Calculations on HfTiV3Mo2 (space group C2/m) with hybrid DFT (HSE06) yield a density of states within about 0.4 eV of the Fermi energy of 0.871 states/eV per atom.
With r2SCAN+rVV10+SOC, we obtain for a lead dopant on a germanium site (Pb_Ge) (site 1 of 2) in Ge3Te4 (space group R-3m) (on 1 of 12 sublattice sites) a density of states within about 0.4 eV of the Fermi energy of 0.498 states/eV per atom.
With r2SCAN+rVV10, we obtain for a neutral vacancy on the chromium sublattice (V_Cr) in CaCr2B6 (space group Immm) (calculated in a cell of 27 atoms) a density of states within about 0.4 eV of the Fermi energy of 0.330 states/eV per atom.
With hybrid DFT (HSE06), we obtain for Y2Au2Pb (space group P4_2/mnm) (remark: doubtful) a density of states within about 0.4 eV of the Fermi energy of 0.324 states/eV per atom.